Formula & Case & Method & Remark & Nearest-neighbor distance from the molecule's H to surface Si [Å] & Ru height of the precursor above the pristine layer's top heavy atom [Å] & Bader charge of the adsorbate [e] \\
\hline
a-SiO$_2$ with a surface OH coverage of 4.1 per nm² & bis(ethylcyclopentadienyl)ruthenium adsorbed on a full inhibitor layer of bis(dimethylamino)dimethylsilane (bound by SiMe2(NMe2)2 + H* → SiC4H12N* + C2H7N; 2.1 per nm²), less one molecule per cell,, simulation cell cross-section 1.45 nm² & r2SCAN+rVV10 & one patch of a glass that a learned potential made; the reference layer relaxed to a lower form; the slab has a lower form & 2.91 & 0.3 & 0.01 \\